DFT results

When ReRhSi$_{3}$ in Pbcn, No. 60 (temperature: 300) is calculated with Boltzmann equation in r²SCAN, the Tr(κ$_{L}$)/3 at room temperature from DFT (r2SCAN) and the Boltzmann transport equation is 6.20 W/(m K), the 300 K lattice thermal conductivity (LTC) in the lowest-κ direction from r2SCAN Boltzmann transport calculations is 5.54 W/(m K), the max-to-min anisotropy ratio of the phonon thermal conductivity at room temperature from r²SCAN BTE calculations is 1.27, the ⟨Γ/ω⟩ (phonon BTE, r2SCAN, 300 K) is 1.40 % and the r2SCAN BTE coherent share of κ$_{lat}$ at room temperature is 7.00 %.